## α-quartz SiO2 in P3221, As on Si's site next to P on Si's site, charge +1, spin 1/2, about C1 symmetry, nucleus: O with 1 P at 1.53 Å and 1 Si at 1.66 Å, 4.32 Å from the atom with the most spin
r2SCAN on HSE06 geometries results
remark: this charge is never the stable one; in a test radical the isotropic part was over 25% off the all-electron value
isotropic hyperfine interaction with the oxygen-17 nucleus: -10.3 MHz
uniaxial hyperfine constant b of the oxygen-17 nucleus (A∥ = a + 2b): -3.82 MHz

## m-HfO$_{2}$, substitutional As on the Hf site (AsHf), charge -2, spin 1/2, about C1 symmetry, nucleus: O with 3 Hf at 2.04 to 2.14 Å, 3.31 Å from the atom with the most spin
r2SCAN on HSE06 geometries results
remark: this charge is never the stable one; in a test radical the isotropic part was over 25% off the all-electron value
isotropic hyperfine interaction with the oxygen-17 nucleus: -15.1 MHz
uniaxial hyperfine constant b of the oxygen-17 nucleus (A∥ = a + 2b): -3.38 MHz